First-principles data

When LaMoN3 in P31c is calculated with r2SCAN, the cell volume per atom is 14.0 A^3/atom.
We ran r2SCAN on K8SrCaW4ReO20(AsO4) in P1, no. 1 and found that its computed bandgap energy is 2.68 eV.
When B2 TiNi in Pm-3m is calculated with r2SCAN, the elastic shear modulus is 34.5 GPa and the tensile modulus is 97.2 GPa. Experiment gives it a Young's modulus of 83 GPa (austenite). Experiment gives TiNi (phase not stated) a shear modulus of 27 GPa (parent (austenite) phase).
We ran r²SCAN+U on Lu2NiO4 in P-1, no. 2 (remark: the magnetic order is undecided) and found that its highest magnetic moment on any atom is 1.68 μB, its saturation magnetization is 0.09 T and its energetic preference for ferromagnetism over the lowest-lying alternative ordering is -59 meV per magnetic atom.
We ran r2SCAN on Sr5VSb4 in P1, no. 1 and found that its density ρ is 4.76 g cm⁻³, its formation energy with respect to competing phases is 64 meV/atom and its cohesion energy is 3.45 eV atom⁻¹.
When CuMgMnPtSe4 in P3m1, no. 156 is calculated with r²SCAN+rVV10, the formation enthalpy is -0.74 eV atom⁻¹.
When Sc3Sn4B in P-1, no. 2 is calculated with r2SCAN (remark: the magnetic order is undecided), the magnetization M is 0.02 μ_B/atom.
When the (10-12) face of BaSnGe in P-3m1, no. 164 is calculated with r2SCAN, the surface energy γ is 0.59 J/m².
When MnSc2In2Al3O12 in P-6m2, no. 187 is calculated with r2SCAN, the highest magnetic moment on any atom is 3.02 μB, the saturation magnetization is 0.00 T and the energetic preference for ferromagnetism over the lowest-lying alternative ordering is -147 meV per magnetic atom.
We ran r2SCAN on TaRh6Sb in Cmmm, no. 65 and found that its formation enthalpy is -0.32 eV atom⁻¹.
We ran r2SCAN on B46C13 in P1, no. 1 and found that its compression modulus is 245 GPa.
We ran r2SCAN on the (130) face of ordered Ga0.5Al0.5N in Pmc2_1, no. 26 and found that its surface energy γ is 2.19 J/m².